Simulation summary

| Crystal | Symmetry | Case | Method | Remark | Result |
|---|---|---|---|---|---|
| BaSnF6 | R-3 | Nb on Sn's site | r²SCAN with HSE06 band edges | - | number of unpaired electrons (q = +1) 0.00; number of unpaired electrons (q = 0) 1; number of unpaired electrons (q = -1) 0.00 |
| La₄Si₂O₇Se₃ | I4₁/amd | Zr_La, 16h site at (0, 0.01, 0.33) | r²SCAN with HSE06 band edges | - | number of unpaired electrons (q = +1) 0.00; number of unpaired electrons (q = 0) 1; number of unpaired electrons (q = -1) 2; number of unpaired electrons (q = -2) 3 |
| α-boron | - | Si_B, 18h site at (0.14, 0.86, 0.14) | r²SCAN with HSE06 band edges | - | number of unpaired electrons (q = +1) 0.00; number of unpaired electrons (q = 0) 1; number of unpaired electrons (q = -1) 0.00 |
| orthorhombic silver aluminum oxide | - | Be_Al | r²SCAN with HSE06 band edges | further charges may be stable | number of unpaired electrons (q = 0) 1; number of unpaired electrons (q = -1) 0.00 |
| Mg₂CdS₃ | Fdd2 | In_Cd | r²SCAN with HSE06 band edges | further charges may be stable | number of unpaired electrons (q = +1) 0.00; number of unpaired electrons (q = 0) 1 |
| layered monoclinic germanium(IV) sulfide | - | V_Ge, 4e site (0.34, 0.5, 0.7) | r²SCAN+rVV10 with HSE06 band edges | further charges may be stable | number of unpaired electrons (q = +2) 0.00; number of unpaired electrons (q = +1) 1; number of unpaired electrons (q = 0) 0.00; number of unpaired electrons (q = -2) 0.00 |
| PKU-5 (Al4B6O15) | - | N on O's site, site 9b at 0.15 0.12 0.86 | r²SCAN with HSE06 band edges | further charges may be stable | number of unpaired electrons (q = 0) 1; number of unpaired electrons (q = -1) 0.00 |
| BaAl(BO3)F2 | P-62c | Be on B's site | r²SCAN with HSE06 band edges | further charges may be stable | number of unpaired electrons (q = 0) 1; number of unpaired electrons (q = -1) 0.00 |